Computed values

HSE06 predicts that DySm$_2$Na$_3$Se$_6$ (space group C2/m) (remark: 4f levels left out) has a computed minimum vertical gap between the valence and conduction bands of 3.02 eV. HSE06 predicts that Al$_2$Cs$_2$O$_3$F$_2$ (space group C2/m) has a computed minimum vertical gap between the valence and conduction bands of 6.00 eV and a computed band gap in the presence of spin-orbit coupling of 6.00 eV. HSE06 gives C$_{26}$H$_{32}$N$_4$O$_8$Zn (space group P$\bar{1}$) a computed minimum vertical gap between the valence and conduction bands of 3.41 eV and a computed band gap in the presence of spin-orbit coupling of 3.35 eV. HSE06 predicts that ordered AlSeI$_{0.5}$Br$_{0.5}$ (space group Cm) has a computed minimum vertical gap between the valence and conduction bands of 2.79 eV, a computed band gap in the presence of spin-orbit coupling of 2.67 eV and a computed min. direct gap (incl. SOC) of 2.67 eV. r2SCAN+rVV10 gives C$_{10}$H$_{10}$O$_3$ (space group P$\bar{1}$) a computed minimum vertical gap between the valence and conduction bands of 2.51 eV. HSE06 predicts that HfRa$_2$Se$_2$S$_2$ (space group I4/mmm) has a computed minimum vertical gap between the valence and conduction bands of 1.49 eV, a computed band gap in the presence of spin-orbit coupling of 1.34 eV and a computed min. direct gap (incl. SOC) of 1.34 eV. HSE06 gives MgAuO2 (space group P-1) a computed minimum vertical gap between the valence and conduction bands of 2.33 eV, a computed band gap in the presence of spin-orbit coupling of 1.98 eV and a computed min. direct gap (incl. SOC) of 2.28 eV. HSE06 gives BaGeF4 (space group P4/nmm) a computed minimum vertical gap between the valence and conduction bands of 5.15 eV and a computed band gap in the presence of spin-orbit coupling of 5.15 eV. HSE06 predicts that MgTiVP$_3$O$_{12}$ (space group Cc) has a computed minimum vertical gap between the valence and conduction bands of 2.62 eV. HSE06 predicts that HoCrO$_4$ (holmium chromate) (space group I4$_1$/a) (remark: 4f levels left out) has a computed minimum vertical gap between the valence and conduction bands of 2.63 eV. HSE06 gives LiPtF6 (space group R-3) a computed minimum vertical gap between the valence and conduction bands of 1.54 eV. HSE06 predicts that ZnVO$_5$As (space group Pnma) has a computed minimum vertical gap between the valence and conduction bands of 3.36 eV.